Compound & Symmetry & System & Functional & Result \\
\hline
AgNi₃SbSn₂ & Cm, no. 8 & +3% biaxial strain in the (100) plane & optB86b-vdW & density of states within about 0.2 eV of the Fermi level 0.479 states/eV per atom \\
AgAlNi₂Te₄ & I4̄2m, no. 121 & - & GGA-PBEsol & density of states within about 0.2 eV of the Fermi level 0.642 states/eV per atom; shear modulus (Hill average) 11.36 GPa; Young's modulus (Hill average) 32.19 GPa; elastic constant C11 74.64 GPa; elastic constant C12 58.79 GPa; elastic constant C13 60.81 GPa \\
CoFe₂Ni & P4/mmm, no. 123 & - & r²SCAN & density of states within about 0.2 eV of the Fermi level 0.967 states/eV per atom; mean Fermi velocity 3.095 10⁵ m/s; spin polarisation near the Fermi level -70.80 %; largest spin moment on one atom 2.998 μB \\
LaCoBi2 & P4/nmm & - & WC & density of states within about 0.2 eV of the Fermi level 0.632 states/eV per atom; spin polarisation near the Fermi level -3.76 %; largest spin moment on one atom 1.040 μB \\
Hf₂Se₄Te₂Zr & Cm, no. 8 & at 4 GPa & BEEF-vdW & density of states within about 0.2 eV of the Fermi level 0.188 states/eV per atom \\
CuGaNi₂ & P4/mmm, no. 123 & - & HSE06 & density of states within about 0.2 eV of the Fermi level 0.182 states/eV per atom; shear modulus (Hill average) 72.19 GPa; Young's modulus (Hill average) 190.1 GPa; elastic constant C11 253.4 GPa; elastic constant C12 103.8 GPa; elastic constant C13 157.9 GPa \\
Sc4SbTe4 & C2/m & +2% uniaxial strain along [001] & OFR2 & density of states within about 0.2 eV of the Fermi level 0.345 states/eV per atom \\
Au₂LaLi₂ & I4/mmm, no. 139 & +1.6% biaxial strain in the (001) plane & r2SCAN+D3(BJ) & density of states within about 0.2 eV of the Fermi level 0.454 states/eV per atom \\